DFT results

formula  case  functional  remark  binding energy to the wall (positive if they attract) [eV]  size of its energy difference between the two domains [eV]
Mg_Al–V_N complex at the 180° (112̄0) domain wall in wurtzite AlN  armchair IDB, pair at (0.333, 0.667, 0) and (-0.333, 0.333, 0) of nonpolar parent cell, total charge +2, DW area 107 Å²/pair  PBEsol on r2SCAN+rVV10 geometries  not checked against measurements; uncorrected for its images' field, which can attract the wall  0.323  0.000
silicon replacing aluminum paired with carbon replacing nitrogen at the 180-degree domain wall on (112̄0) in wurtzite AlN  armchair IDB, pair at (0.333, 0.667, 0) and (0.333, 0.667, -0.5) of nonpolar parent cell, total charge 0, DW area 107 Å²/pair  r2SCAN+rVV10  not checked against measurements  0.041  0.757